DFT results

Be4AgLiNa2Sb4 in No. 12 | GGA-PBEsol (remark: doubtful: the cell and its end members may not have kept one structure) | energy of mixing from NaLiBe2Sb2 and NaAgBe2Sb2 in the P-3m1 structure 5.718 meV/atom